Simulation summary

AuLaO in P4/nmm, holes by r²SCAN+SOC (remark: The undoped crystal's own electrons and holes change the coefficient by 10 μV/K or more up to 10¹⁹ per cm³ at 600 K and up to 10²⁰ at 900 K, and the second set's often at heavier doping and lower temperature too. Those values, of which some even have their sign reversed, hang on the gap, and on giving electrons and holes the same relaxation time. r2SCAN usually makes a gap too narrow. HSE06 gives these bands a gap of 0.34 eV) → maximum power factor divided by relaxation time at room temperature with a Seebeck coefficient magnitude of at least 100 μV/K 7.0 ×10¹⁰ W/(m K² s)
Be3ZnSe4 in P-43m, holes by HSE06+SOC → maximum power factor divided by relaxation time at 600 K with a Seebeck coefficient magnitude of at least 100 μV/K 25 ×10¹⁰ W/(m K² s)